1. KLaHf2O6 in I-42m, no. 121, uniaxially strained by +3% along [001], zero transverse strain: DFT (PBEsol) calculated bandgap 3.99 eV
2. RuCoNiSi6 in Imm2, no. 44: DFT-LDA V/N 13.2 Å^3/atom
3. Al2NP in R3m, no. 160, uniaxial strain ∥ [0001]: -2.25%: DFT (PBE) average strain perpendicular to the loading direction 0.542 %
4. Au3CuSn4 in P2/m, no. 10: PET-OMat-S (machine-learned potential) V/N 22.8 Å^3/atom